First-principles data

According to DFT (LDA), Na2MoBr6 (R-3) ([11-20] axis strained by -4.5%, remaining dimensions unchanged) has a calculated energy gap of 0.00 eV.
According to PET-OMat-S (machine-learned potential), Hf2ZnN (R-3m) has a lowest optical phonon frequency at Γ (imaginary shown as negative) of 105.9 cm⁻¹.
According to DFT-r2SCAN, Na2PdH6 (Fm-3m) (+1% axial strain in the [001] direction) has a V/N of 10.7 Å³/atom.
At the DFT-HSE06 level, Zr2CN (P4mm) (remark: doubtful: it includes the strain energy of another functional's geometry) shows an E_f of -1.48 eV atom⁻¹.
According to DFT-PBEsol, PbSnO3 (lead metastannate) (R-3) (pressurized to 9 GPa) has a lowest optical phonon frequency at Γ (imaginary shown as negative) of 88.68 cm⁻¹, an average high-frequency dielectric constant of 5.667, a polarization-averaged long-wavelength refractive index of 2.381 and a birefringence (ne − no) of 0.016.
According to BEEF-vdW, Ca4MgZnO6 (C2/m) has a V/N of 12.8 Å³/atom.
According to DFT-PBEsol, V2GaN (R-3m) has a lowest optical phonon frequency at Γ (imaginary shown as negative) of 123.2 cm⁻¹, a phonon contribution to the basal-plane electrical resistivity at 300 K of 28.41 μΩ·cm, a c-axis resistivity due to electron-phonon scattering at 300 K of 27.89 μΩ·cm, a total EPC strength λ of 0.670 and an electron MFP at 300 K of 2.754 nm.
At the DFT-HSE06 level, Ni3Cu (R-3m) (remark: doubtful) shows a V/N of 11.4 Å³/atom.
At the sX-LDA level, rock salt strontium oxide (Fm-3m) (+2.4% [001]/[110] shear strain) shows a calculated minimum vertical band gap of 4.469 eV, a strain energy per atom of 2.091 meV per atom and a shear stress of 1.436 GPa. When unstrained SrO (NaCl structure, Fm-3m) is measured, the smallest direct gap is 5.79 eV (2 K, at X).
At the DFT-PBEsol level, CoPt2Ni (C2/m) shows a magnetic moment per atom of 0.78 μ_B/atom.
At the MS1 level, Sc3GaN4 (Cmmm) shows a V/N of 11.2 Å³/atom.
According to DFT-PBEsol, cubic boron arsenide (F-43m) (+1.6% axial strain in the [110] direction) has a strain energy per atom of 3.175 meV per atom and a stress along the uniaxial loading direction (positive for tension) of 4.675 GPa.